Computed values

compound; space group; case; functional; remark; result
FeRu2Sn3; Imma; -; HSE06; -; "density of states within about 0.4 eV of the Fermi level 0.325 states/eV per atom; spin polarisation near the Fermi level -25.36 %; largest spin moment on one atom 3.090 μB"
monoclinic Mn2FeCo5B4; Cm; -; PBEsol; -; "density of states within about 0.4 eV of the Fermi level 0.908 states/eV per atom; spin polarisation near the Fermi level -16.26 %; largest spin moment on one atom 2.015 μB"
tetragonal La2Rh4AgSb3; P-4m2; neutral lanthanum on the rhodium site (La(Rh)) (site 2 of 3), periodic cell with 30 atoms; PBEsol; doubtful: the average over energy may be far from the value at the Fermi level itself, and can even change the other way; density of states within about 0.4 eV of the Fermi level 0.556 states/eV per atom
tetragonal La2Pt3AgSn4; P-4m2; germanium replacing tin (Ge(Sn)) (site 2 of 3), on 1 of 16 sublattice sites; r²SCAN+SOC; -; density of states within about 0.4 eV of the Fermi level 0.429 states/eV per atom
triclinic ReCr5; P-1; -; PBEsol; -; "density of states within about 0.4 eV of the Fermi level 0.971 states/eV per atom; shear modulus (Hill average) 139.3 GPa; Young's modulus (Hill average) 362.0 GPa; Poisson's ratio (Hill average) 0.299; longitudinal speed of sound in a polycrystal 6.810 km/s; transverse speed of sound in a polycrystal 3.647 km/s"
orthorhombic pentaniobium trisilicide (Nb5Si3); Fmmm; -; r²SCAN+SOC; -; density of states within about 0.4 eV of the Fermi level 0.385 states/eV per atom
orthorhombic Y5Rh2Pt; Fmmm; neutral yttrium interstitial (Y(i)), periodic cell with 32 atoms; HSE06; -; density of states within about 0.4 eV of the Fermi level 0.617 states/eV per atom
tetragonal PtNi3Ge2Si2; P4mm; -; SCAN+rVV10; -; density of states within about 0.4 eV of the Fermi level 0.285 states/eV per atom